Computed values

gaseous SiF2Br2 (name: dibromodifluorosilane) was studied in binary-encounter-Bethe (BEB) theory on G0W0 levels//ωB97X-D3(BJ) (remark: not checked against measurements), where its position of the maximum in the electron ionisation cross-section equals 76 eV. gaseous SnOI2 (name: diiodooxotin) was studied in binary-encounter-Bethe (BEB) theory on G0W0 levels//ωB97X-D3(BJ) (remark: not checked against measurements), where its position of the maximum in the electron ionisation cross-section equals 60 eV. gaseous Ge(O)Me (name: methyloxogermanium) was studied in binary-encounter-Bethe (BEB) theory on G0W0 levels//ωB97X-D3(BJ) (remark: not checked against measurements), where its position of the maximum in the electron ionisation cross-section equals 72 eV. Within binary-encounter-Bethe (BEB) theory on G0W0 levels//ωB97X-D3(BJ), gaseous GeHEt (name: ethylhydridogermanium) (remark: not checked against measurements) is found to have a position of the maximum in the electron ionisation cross-section of 62 eV. Within binary-encounter-Bethe (BEB) theory on G0W0 levels//ωB97X-D3(BJ), gaseous BFBr2 (name: dibromofluoroborane) (remark: not checked against measurements) is found to have a position of the maximum in the electron ionisation cross-section of 70 eV. Within binary-encounter-Bethe (BEB) theory on G0W0 levels//ωB97X-D3(BJ), gaseous Se(SiMe3)2 (name: bis(trimethylsilyl)selenium) (remark: not checked against measurements) is found to have a position of the maximum in the electron ionisation cross-section of 65 eV. Within binary-encounter-Bethe (BEB) theory on G0W0 levels//ωB97X-D3(BJ), gaseous Li(dmae) (name: (2-dimethylaminoethoxo)lithium) (remark: not checked against measurements) is found to have a position of the maximum in the electron ionisation cross-section of 74 eV. Within binary-encounter-Bethe (BEB) theory on G0W0 levels//ωB97X-D3(BJ), gaseous LiCp (name: (cyclopentadienyl)lithium) (remark: not checked against measurements) is found to have a position of the maximum in the electron ionisation cross-section of 66 eV. gaseous GeMe3(NSi2H6) (name: (disilylamino)trimethylgermane) was studied in binary-encounter-Bethe (BEB) theory on G0W0 levels//ωB97X-D3(BJ) (remark: not checked against measurements), where its position of the maximum in the electron ionisation cross-section equals 66 eV. Within binary-encounter-Bethe (BEB) theory on G0W0 levels//ωB97X-D3(BJ), gaseous nBu (name: butyl radical) (remark: not checked against measurements) is found to have a position of the maximum in the electron ionisation cross-section of 72 eV. Within binary-encounter-Bethe (BEB) theory on G0W0 levels//ωB97X-D3(BJ), gaseous SO2I2 (name: diiododioxosulfur) (remark: not checked against measurements) is found to have a position of the maximum in the electron ionisation cross-section of 68 eV. Within binary-encounter-Bethe (BEB) theory on G0W0 levels//ωB97X-D3(BJ), gaseous BaI (name: barium monoiodide) (remark: not checked against measurements; too low, as an outer core shell is left out) is found to have a position of the maximum in the electron ionisation cross-section of 36 eV. gaseous SeCl4 (name: selenium tetrachloride) was studied in binary-encounter-Bethe (BEB) theory on G0W0 levels//ωB97X-D3(BJ) (remark: not checked against measurements), where its position of the maximum in the electron ionisation cross-section equals 66 eV. gaseous Sb(OMe) (name: methoxoantimony) was studied in binary-encounter-Bethe (BEB) theory on G0W0 levels//ωB97X-D3(BJ) (remark: not checked against measurements), where its position of the maximum in the electron ionisation cross-section equals 66 eV. gaseous Si(NMe2)2 (name: bis(dimethylamido)silicon) was studied in binary-encounter-Bethe (BEB) theory on G0W0 levels//ωB97X-D3(BJ) (remark: not checked against measurements), where its position of the maximum in the electron ionisation cross-section equals 70 eV. gaseous SiCl3(NH3) (name: amminetrichlorosilicon) was studied in binary-encounter-Bethe (BEB) theory on G0W0 levels//ωB97X-D3(BJ) (remark: not checked against measurements), where its position of the maximum in the electron ionisation cross-section equals 66 eV. Within binary-encounter-Bethe (BEB) theory on G0W0 levels//ωB97X-D3(BJ), gaseous SiHBrI (name: bromoiodosilyl radical) (remark: not checked against measurements) is found to have a position of the maximum in the electron ionisation cross-section of 56 eV. gaseous Si3H8 (name: trisilane) was studied in binary-encounter-Bethe (BEB) theory on G0W0 levels//ωB97X-D3(BJ) (remark: not checked against measurements), where its position of the maximum in the electron ionisation cross-section equals 57 eV. gaseous AlH2(SMe) (name: dihydrido(methanethiolato)aluminium) was studied in binary-encounter-Bethe (BEB) theory on G0W0 levels//ωB97X-D3(BJ) (remark: not checked against measurements), where its position of the maximum in the electron ionisation cross-section equals 60 eV. Within binary-encounter-Bethe (BEB) theory on G0W0 levels//ωB97X-D3(BJ), gaseous SnMe(OMe)3 (name: trimethoxo(methyl)tin) (remark: not checked against measurements) is found to have a position of the maximum in the electron ionisation cross-section of 78 eV. Within binary-encounter-Bethe (BEB) theory on G0W0 levels//ωB97X-D3(BJ), gaseous PH(OMe) (name: hydrido(methoxo)phosphorus) (remark: not checked against measurements) is found to have a position of the maximum in the electron ionisation cross-section of 72 eV. Within binary-encounter-Bethe (BEB) theory on G0W0 levels//ωB97X-D3(BJ), gaseous SiH(NH2)2 (name: diamidohydridosilicon) (remark: not checked against measurements) is found to have a position of the maximum in the electron ionisation cross-section of 68 eV. Within binary-encounter-Bethe (BEB) theory on G0W0 levels//ωB97X-D3(BJ), gaseous GaCl(OMe) (name: chloro(methoxo)gallium) (remark: not checked against measurements) is found to have a position of the maximum in the electron ionisation cross-section of 77 eV. Within binary-encounter-Bethe (BEB) theory on G0W0 levels//ωB97X-D3(BJ), gaseous Ge(OH)4 (name: tetrahydroxygermane) (remark: not checked against measurements) is found to have a position of the maximum in the electron ionisation cross-section of 91 eV. gaseous Se(OH)(OtBu) (name: (tert-butoxo)(hydroxo)selenium) was studied in binary-encounter-Bethe (BEB) theory on Hartree-Fock orbitals with an ωB97M-V threshold (remark: not checked against measurements), where its position of the maximum in the electron ionisation cross-section equals 78 eV. gaseous InMe2(SH) (name: dimethyl(sulfanyl)indium) was studied in binary-encounter-Bethe (BEB) theory on G0W0 levels//ωB97X-D3(BJ) (remark: not checked against measurements), where its position of the maximum in the electron ionisation cross-section equals 68 eV. gaseous SnF4(NH3) (name: amminetetrafluorotin) was studied in binary-encounter-Bethe (BEB) theory on G0W0 levels//ωB97X-D3(BJ) (remark: not checked against measurements), where its position of the maximum in the electron ionisation cross-section equals 104 eV. gaseous TeOF3 (name: trifluorooxotellurium) was studied in binary-encounter-Bethe (BEB) theory on G0W0 levels//ωB97X-D3(BJ) (remark: not checked against measurements), where its position of the maximum in the electron ionisation cross-section equals 104 eV. Within binary-encounter-Bethe (BEB) theory on G0W0 levels//ωB97X-D3(BJ), gaseous HtBu-amd (name: N,N'-di-tert-butylacetamidine) (remark: not checked against measurements) is found to have a position of the maximum in the electron ionisation cross-section of 73 eV. gaseous Si(NMe2)3(NEtMe) (name: tris(dimethylamino)(ethylmethylamino)silane) was studied in binary-encounter-Bethe (BEB) theory on G0W0 levels//ωB97X-D3(BJ) (remark: not checked against measurements), where its position of the maximum in the electron ionisation cross-section equals 72 eV. gaseous BF(NH3) (name: amminefluoroboron) was studied in binary-encounter-Bethe (BEB) theory on G0W0 levels//ωB97X-D3(BJ) (remark: not checked against measurements), where its position of the maximum in the electron ionisation cross-section equals 82 eV.